the reaction CCCCC* → CCC* + C2* on Si-terminated MnP-type RhSi(011) (axes b < a < c) was studied in RPBE//rev-vdW-DF2 (remark: not checked against measurements), where its reaction energy (each species adsorbed separately) equals 0.84 eV.
host O atom near the interface of a-Al₂O₃ on a-InGaZn₄O₇ (0.2 Å into the amorphous InGaZn4O7 from interface 2, total charge +1, reaction: O-H → H on another O, sought towards the channel's middle) was studied in r2SCAN + harmonic transition-state theory (remark: one path at one site in one model; only H's modes are counted, with one too many at the saddle; no tunnelling; not checked against measurements), where its kinetic isotope effect on the forward rate, hydrogen over deuterium (at 125 °C) equals 1.2, its kinetic isotope effect on the forward rate, hydrogen over deuterium (at 400 °C) equals 1.1, its kinetic isotope effect on the reverse rate, hydrogen over deuterium (at 125 °C) equals 1.2 and its kinetic isotope effect on the reverse rate, hydrogen over deuterium (at 400 °C) equals 1.1.
Within PBEsol, substitutional Co on the Cu site at the 1/2⟨110⟩ 60° dislocation in cubic Cu [Fm3̄m] (b = 1/2⟨110⟩, line direction ⟨110⟩, slip plane (111), defect spacing of 7.6 Å along the line) (remark: the same calculation in r2SCAN missed its lab check; only the best place tried, as it's hardly bound or is repelled) is found to have a binding energy to the dislocation (positive if they attract) of 0.02 eV.
Co guest atoms at the symmetric (101̄1)[12̄10] tilt boundary of hcp Ru (occupying Ru lattice sites, 7.6 solutes per nm²) was studied in PBEsol + Landauer transport (remark: the same calculation in r2SCAN missed its lab check on pure metals' clean boundaries; the functionals differ widely on the added resistance; what a magnetic solute adds depends strongly on the functional; the functionals differ on the solute's moment; may not be converged; its magnetic state is unsure), where its specific resistance added to the clean boundary's equals 0.026 fΩ m², its specific resistance equals 0.310 fΩ m², its mean electron reflection probability equals 33.4 % and its Landauer conductance per area equals 1.078 ×10¹⁵ S/m².